Calculated properties

ωB97X-D3(BJ) gives the gas-phase formation of GeCl(OH)3 and HCl from GeCl2(OH)2 and H2O by protonolysis an entropy of activation at 298 K with respect to the free reactants (singlet channel, 1 bar standard state) of -172.5 J/(mol K) and a ZPE correction to the singlet barrier height measured from the isolated reactants of 10.8 kJ/mol.

LAK on r2SCAN geometries gives an O atom (neighbours In at 2.05 Å (which has 5 O), In at 2.13 Å (4 O), In at 2.19 Å (5 O); 3.24 Å from the defect) at an O vacancy (charge 0; the missing O was bonded to 3 In and 1 Zn; nearest metals In at 2.0 Å, In at 2.1 Å, In at 2.5 Å, Zn at 2.8 Å and In at 3.0 Å) in indium zinc oxide (amorphous, 2 In per 1 Zn) (remark: such values missed their lab check; a learned potential made the glass; it may ionize in a larger cell) a ¹⁷O NMR quadrupolar coupling parameter C_Q of 3.93 MHz and an electric field gradient asymmetry parameter of 0.40.

rev-vdW-DF2 with HSE06 band edges gives interstitial Fe in B-Nb2O5 in C2/c (with the pure elements as reservoirs) (remark: a lower state may be missing; not checked against measurements) a defect formation energy E^f for a mid-gap Fermi level of -1.72 eV and a lowest-formation-energy charge state at midgap of 3 e.

optB86b-vdW on r2SCAN geometries gives an Os dopant on a Ta site in Ta2AlC in P63/mmc (remark: not checked against measurements) a heat of solution of osmium (references: bulk Os and bulk Ta) of 2.03 eV.

r²SCAN gives an O atom (of a hydroxyl; neighbours Zn at 1.96 Å (which has 4 O), Zn at 2.01 Å (4 O); H at 0.969 Å; 0.97 Å from the defect) at interstitial H (charge -1; as a hydroxyl; nearest metals Ga at 2.3 Å, Zn at 2.3 Å, Zn at 2.6 Å, Zn at 2.7 Å and Zn at 2.8 Å) in In-Ga-Zn oxide (amorphous, 1:3:6 metal atomic ratio) (remark: such values missed their lab check; a learned potential made the glass; metals trap two of the electrons, and in HSE06 such forms are almost never as stable as charge +1) a ¹⁷O NMR quadrupolar coupling parameter C_Q of -6.17 MHz and an electric field gradient asymmetry parameter of 0.48.

r²SCAN gives a Sc dopant on a Nb site in NbSi2 in P6222 (remark: not checked against measurements) a heat of solution of scandium (references: bulk Sc and bulk Nb) of 0.57 eV.

r2SCAN with half a core hole predicts that an O atom (neighbours Ga at 1.78 Å (which has 4 O), In at 2.05 Å (5 O), Zn at 2.10 Å (5 O)) in In-Ga-Zn oxide (amorphous, 1:1:2 metal atomic ratio) (defect-free, quenched sample 5, 1 eV broadening, energy scale calibrated to ZnO's measured peak) (remark: not checked against measurements; a learned potential made the glass) has an O K-edge absorption cross section at the 1st of 6 peaks of 0.81 Mb, a σ_abs at O K-edge peak 2 of 6 of 0.82 Mb, an O K-edge XANES peak cross-section (peak 3 of 6) of 0.88 Mb, an O K-edge absorption cross section at the 4th of 6 peaks of 0.78 Mb, an O K-edge absorption cross section at the 5th of 6 peaks of 0.69 Mb and an O K-edge absorption cross section at the 6th of 6 peaks of 0.51 Mb.

harmonic transition-state theory on optB88-vdW//rev-vdW-DF2 gives the surface reaction NH3_ads → NH2_ads + H_ads on Mo(321) with 2.7 × 10¹⁴ cm⁻² of preadsorbed CH2CHCH2 (1.11 nm² cell) (remark: the same calculation in rev-vdW-DF2 missed its lab check on clean surfaces' barriers) a lg(k_fwd/s⁻¹) at 200 °C of 5.7, a lg(k_fwd/s⁻¹) at 300 °C of 6.8, a lg(k_fwd/s⁻¹) at 400 °C of 7.6 and a log10 kb (s⁻¹ per site, unit coverages) at 300 °C of -3.2.

LAK on r2SCAN geometries predicts that an O atom (neighbours Ga at 1.86 Å (which has 5 O), In at 2.06 Å (6 O), In at 2.06 Å (3 O); 3.83 Å from the defect) at an O vacancy (charge +1; the missing O was bonded to 1 In and 2 Ga; nearest metals In at 2.1 Å, Ga at 2.2 Å, Ga at 2.4 Å, Ga at 2.8 Å and Ga at 2.8 Å) in indium gallium oxide (amorphous, 1 In per 5 Ga) (remark: a learned potential made the glass; this form is never the stable one in HSE06) has a s-projected atomic spin population (PAW sphere) of 0.008 electrons and a p-projected spin density integrated over the atomic PAW sphere of 0.061 electrons.

r2SCAN molecular dynamics gives the recoil ejection of Ga from the surface of bare In0.5Ga0.5As(110) (kick 25° from the outward normal at a random open azimuth to the Ga atom, which has 3 Ga-As bonds to the surface and lies 0.84 Å below the highest atom, 1.46 nm² cell at 0 K, one trajectory after a recoil of 7.027 eV) a ΔE_pot at 119.77 fs of 4.43 eV, a ΔE_pot at 145.83 fs of 4.85 eV, a ΔE_pot at 173.98 fs of 5.14 eV and a ΔE_pot at 207.86 fs of 5.28 eV.

harmonic transition-state theory on RPBE//rev-vdW-DF2 predicts that the surface step Ir(acac)(CO)2* → Ir(acac)(CO)* + CO* on Zn-precovered Ir(111) (15.5 Zn/nm²) (1.61 nm² cell, acac: acetylacetonate) (remark: may be too fast, as any rise to the separated fragments isn't counted; the reactant is unbound in this method, so this means little) has a lg(k_fwd/s⁻¹) at 200 °C of -2.0, a lg(k_fwd/s⁻¹) at 300 °C of 0.7 and a lg(k_fwd/s⁻¹) at 400 °C of 2.7.

transition-state theory on r2SCAN+rVV10 predicts that a lone Zr ad-atom on W(110) (remark: this method missed its lab check on barriers) has a rate constant k_hop(25 °C) per path, easiest direction of 39000 s⁻¹, a rate constant k_hop(100 °C) per path, easiest direction of 1.4e+06 s⁻¹, a rate constant k_hop(250 °C) per path, easiest direction of 7.8e+07 s⁻¹ and a rate constant k_hop(400 °C) per path, easiest direction of 7.3e+08 s⁻¹.

HSE06 at r2SCAN's lattice gives Al on Y's site next to F on O's site in cubic Y2O3 in Ia-3 (charge 0, C1 symmetry, local vibrational mode: the 2nd highest of 2, mostly of atoms other than the defect's Al and F) (remark: its lab check passed, but had no case like this; may lie within the host's longitudinal optical band) a harmonic wavenumber of 634 cm-1.

HSE06 gives defect complex V_O + 2 F near the heterointerface of an amorphous ZrO2 film on amorphous SiO2 (0.3 Å into the amorphous ZrO2 from interface 1) (remark: one site in one model) a net spin polarization N↑ − N↓ in charge state 0 of 0.00 μB.

DD-PBE0 on HSE06 geometries gives Mg on Zr's site next to N on O's site in monoclinic ZrO2 in P21/c (charge +2, spin 1/2, on the O site with 3 Zr at a mean 2.09 Å, about C1 symmetry, nucleus: N with 2 O at 1.31 to 1.36 Å, 1 Mg at 2.03 Å and 1 Zr at 2.63 Å, part of the defect and with the most spin) an a_iso(¹⁴N) of 25.8 MHz, a ¹⁴N anisotropic hyperfine constant b (A∥ = a + 2b) of 33.5 MHz, a ¹⁴N nuclear quadrupole coupling constant of 4.79 MHz and a N↑ − N↓ in the atom's Voronoi cell of 0.545 electrons.

HSE06 predicts that near-interface Hf_Zn in an a-HfO2/a-InGaZn4O7 stack (1.5 Å into the amorphous InGaZn4O7 from interface 1, at a site bonded to 4 O) (remark: one site in one model) has a net spin polarization N↑ − N↓ in charge state +2 of 0.00 μB, a length of the shortest bond formed by the Hf atom, with O, charge state +2 of 2.047 Å and an intrinsic atomic orbital charge, Hf atom, q = +2 of 1.50 e.

RPBE on r2SCAN geometries predicts that Re on Si's site in RuSi in Pm-3m (remark: not checked against measurements; may not be converged with the cell's size) has a heat of solution of rhenium (references: bulk Re and bulk Si) of 3.41 eV.

optB88-vdW//rev-vdW-DF2 gives a CH3CH(CH3)NCHCHNC(CH3)CH3 surface species on NiSi(010) with Ni and Si in the outermost layer (axis lengths b < a < c) (remark: the same calculation in rev-vdW-DF2 missed its lab check) a formation energy w.r.t. CH4(g) + NH3(g) + H2(g) of 5.17 eV.

r²SCAN predicts that a Si–Si defect pair (Si_Al–Si_Al) in wurtzite AlN in P63mc (charge 0, C1 but nearly Cs symmetry) has a d_min(Si–N) at the defect of 1.710 Å, an average distance to 3 neighbouring N atoms from the defect Si whose closest N is further away of 1.790 Å and a net spin magnetic moment of 0 μB.

rev-vdW-DF2 predicts that a 4-layer GaS stack with AbbA BaaB AbbA BaaB stacking (sites lettered from the bottom, anions in capitals) (remark: not checked against measurements) has a valence band edge referenced to the upper vacuum level of -5.935 eV and an E_CBM w.r.t. the vacuum above the top surface of -4.170 eV.

r2SCAN+rVV10 with HSE06 band edges gives a Sn dopant on an Al site in Al4Sb3As in P-43m (an ordered alloy, with the pure elements as reservoirs) (remark: not checked against measurements) a defect formation energy E^f for a mid-gap Fermi level of 0.81 eV and a lowest-formation-energy charge state at midgap of 1 e.

rev-vdW-DF2 predicts that the surface reaction Rh(cyclo[CCHCHCHCH])(cod)(ads) → Rh(cod)(ads) + cyclo[CCHCHCHCH](ads) on Rh(100) (cod: 1,5-cyclooctadiene) (remark: this method puts whole depositions too far uphill; an adsorbate's ring lies on the surface, and has nearly left its metal) has a ΔE of reaction with adsorbates at infinite separation of 0.55 eV.

rev-vdW-DF2//r2SCAN+rVV10 gives CF2 adsorbed on fluorinated rutile GeO2(110), with 5.6 terminal F and 5.6 bridging F per nm² (coverage 0.93 per nm², intact) (remark: not checked against measurements; depends on the slab's thickness; at best metastable, as a reacted form is lower in r2SCAN+rVV10) an E_ads (negative for stable adsorption) of -0.22 eV.

LDA gives HfO2 (polar orthorhombic, No. 29) doped with Al and W on 12.5% and 6.25% of the cation sites respectively (stress-free, one quasi-random Hf26Al4W2O64 cell, single domain, axis 1 the long one and 3 along the polarization as counted from fluorite) (remark: not checked against measurements) an elastic stiffness coefficient c11 (Voigt notation) of 317 GPa, an elastic stiffness coefficient c22 (Voigt notation) of 378 GPa, an elastic stiffness coefficient c33 (Voigt notation) of 373 GPa, an elastic stiffness coefficient c23 (Voigt notation) of 121 GPa, an elastic stiffness coefficient c13 (Voigt notation) of 85 GPa and an elastic stiffness coefficient c12 (Voigt notation) of 115 GPa.